Simulation summary

| Crystal | Space group | Functional | Result |
|---|---|---|---|
| Ag7Zn2Al3 | No. 10 | r2SCAN | formation enthalpy 0.02 eV atom⁻¹ |
| 6H-BaRuO3 | P63/mmc | r2SCAN | ρ × λ (worst axis) 74.0 ×10⁻¹⁶ Ω m²; transport spin polarization -100 % |